Computed values

Calculations on RhAlCu<sub>4</sub> intermetallic (P4/mmm) with PBEsol yield a second-order elastic constant C<sub>33</sub> of 199.3 GPa, a second-order elastic constant C<sub>44</sub> of 119.5 GPa, a ħω_p (directional average) of 5.268 eV, an in-plane Drude plasma frequency of 5.529 eV, a Drude ħω_p (c-axis component) of 4.703 eV and a ρ<sub>0λ</sub> averaged over transport directions of 10.13 10⁻¹⁶ Ω m².

Calculations on Rb2AgIrCl6 (I4/m) with PBEsol yield a second-order elastic constant C<sub>33</sub> of 35.00 GPa, a second-order elastic constant C<sub>44</sub> of 5.57 GPa, a ν<sub>H</sub> of 0.405, a longitudinal wave velocity of the polycrystalline aggregate of 3.088 km/s, a polycrystalline transverse sound velocity of 1.232 km/s and a Debye temperature (elastic) of 142.9 K.